Simulation summary

When TiMo2CN2 (I4mm) is calculated with TM, the mean atomic volume is 10.2 A^3/atom.

We ran PBEsol on rhombohedral Pb4Ge3Sn (R3m, rhombohedral) and found that its density of states within about 0.2 eV of the Fermi energy is 0.184 states/eV per atom, its GH is 15.63 GPa, its Young's modulus (Voigt–Reuss–Hill average) is 41.49 GPa, its elastic constant C11 is 61.93 GPa, its elastic constant C12 is 24.98 GPa and its elastic constant C13 is 30.33 GPa.

When trigonal RbScGeCl6 (P312, trigonal) ((10-10) plane strained biaxially by -1.5%) is calculated with MACE-MPA-0 (machine-learned potential), the energy relative to the unstrained structure is 0.794 meV atom⁻¹ and the avg. in-plane stress (+ = tension) is -0.260 GPa.

When rhombohedral CoPdGe4 (R-3m, rhombohedral) ((0001) plane strained biaxially by -3%) is calculated with HSE06, the mean atomic volume is 15.7 A^3/atom.

When orthorhombic HfPt5 (Cmmm, orthorhombic) is calculated with HSE06, the bulk modulus B0 is 248 GPa.

We ran PET-OMat-S (machine-learned potential) on rhombohedral In4NAs2P (R3m, rhombohedral) and found that its mean atomic volume is 25.3 A^3/atom.

We ran r2SCAN on Sc5InN6 (P2/m) and found that its formation energy per atom is -1.80 eV per atom.

When monoclinic Cs3RbBr8 (Cm, monoclinic) is calculated with r2SCAN (remark: doubtful), the electron effective mass is 1.17 mₑ.